elementary step BH3* + F* → BH2* + HF* on Mo(110); r2SCAN+rVV10//rev-vdW-DF2 (remark: the same calculation in rev-vdW-DF2 missed its lab check); energy barrier measured from the isolated adsorbed reactants: 1.88 eV
Langmuir–Hinshelwood step cyclo[CCH(O)CH2CH2CHCH](a) + O(a) → cyclo[CCH(O)CH2CHCHCH](a) + OH(a) over Ru(10-11); RPBE//rev-vdW-DF2; energy barrier measured from the isolated adsorbed reactants: 1.37 eV